La4Co2Sn5 (space group No. 12) was studied in HSE06, where its heat of formation equals -0.60 eV/atom. ordered Cd0.6Zn0.4S0.6Te0.4 (space group No. 8) was studied in r2SCAN, where its heat of formation equals -0.72 eV/atom. Al5AsTe4 (space group No. 71) was studied in LDA, where its heat of formation equals -0.26 eV/atom. BaSrTiMnSe6 (space group P3m1) was studied in LAK, where its heat of formation equals -1.37 eV/atom. La4GaSb (space group No. 15) was studied in r2SCAN, where its heat of formation equals -0.72 eV/atom. Within r2SCAN+SOC, Mg3Au2Ag2 (space group R-3m) (remark: doubtful: it includes the strain energy of another functional's geometry) is found to have a heat of formation of -0.39 eV/atom. Within mBEEF, Hf2Sn (space group No. 139) is found to have a heat of formation of -0.36 eV/atom. ordered Ge1.5Si1.5C4 (space group No. 160) was studied in AM05, where its heat of formation equals 0.37 eV/atom.